{"formula": "Na2S3Sn2(111) surface", "sg": "I2_13, No. 199", "xc": "r²SCAN+rVV10", "remark": "may be polar", "surface energy [J/m2]": 0.5}